DFT results

Crystal; Symmetry; System; Theory; Remark; Volume [Å³ per atom]
C6Br4O6Ru2; C2/m, monoclinic; at a pressure of 4 GPa; CHGNet 0.3.0+D3(BJ) (machine-learned potential); doubtful: it relaxed to a cell whose proportions differ from the given one's by over 8%; 15.4
intermetallic Rh5Co7; P3m1, trigonal; -; MACE-MPA-0 (machine-learned potential); -; 12.6